rhombohedral K<sub>2</sub>EuC<sub>2</sub>O<sub>6</sub> (#166) / HSE06 / calculated minimum direct band gap: 2.47 eV